BaCaCu4Si4N2 in Cmmm / HSE12 (remark: doubtful: the cell and its end members may not have kept one structure) / excess enthalpy over a mechanical mixture of I4/mmm CaCu2Si2N and I4/mmm BaCu2Si2N 19.01 meV/atom